compound	symmetry	method	result
Ni$_5$Ca$_6$O$_{15}$	P2$_1$, no. 4	r2SCAN+U	electron density of states mass 8.2 m_e; effective density of conduction states at 300 K 5.8e+20 per cm³; distance to the next conduction band of its spin 0.01 eV; hole mass 39 m_e; hole density of states mass 16 m_e; effective density of valence states at 300 K 1.6e+21 per cm³
RuLiNaF$_6$	C2/c, no. 15	r²SCAN	electron density of states mass 24 m_e; effective density of conduction states at 300 K 3e+21 per cm³; distance to the next conduction band of its spin 0.00 eV; distance to the conduction bottom of the other spin 1.83 eV; hole mass 49 m_e; hole density of states mass 20 m_e
potassium monogermanide (KGe)	I4$_1$/acd, no. 142	r²SCAN	electron density of states mass 0.91 m_e; effective density of conduction states at 300 K 2.2e+19 per cm³; distance to the next conduction band 0.00 eV; hole mass 0.92 m_e; hole density of states mass 0.78 m_e; effective density of valence states at 300 K 1.7e+19 per cm³
RhLiCs$_2$Br$_6$	P$\bar{3}$m1, no. 164	r2SCAN+rVV10	electron density of states mass 4.5 m_e; effective density of conduction states at 300 K 2.4e+20 per cm³; distance to the next conduction band 0.28 eV; hole mass 3.9 m_e; hole density of states mass 7.3 m_e; effective density of valence states at 300 K 5e+20 per cm³